## monolayer of MoS2 with S replaced by O at 0.7 per nm², recoil ejection of MoO from the surface, outward-normal kick to the whole MoO group incl. shared ligands, 5 Mo-S and 2 O-Mo bonds to the surface, Mo 1.63 Å below the highest atom, 1.40 nm² cell, 0 K, one trajectory, 19.47 eV recoil
r2SCAN molecular dynamics results
magnetic moment summed over the atomic spheres of the MoO at 98.91 fs: 1.59 Bohr magnetons
magnetic moment summed over the atomic spheres of the MoO at 118.22 fs: 1.72 Bohr magnetons
magnetic moment summed over the atomic spheres of the MoO at 140.23 fs: 2.37 Bohr magnetons
magnetic moment summed over the atomic spheres of the MoO at 166.65 fs: 2.66 Bohr magnetons
magnetic moment summed over the atomic spheres of the MoO at 199.31 fs: 2.88 Bohr magnetons
magnetic moment summed over the atomic spheres of the MoO at 238.52 fs: 2.88 Bohr magnetons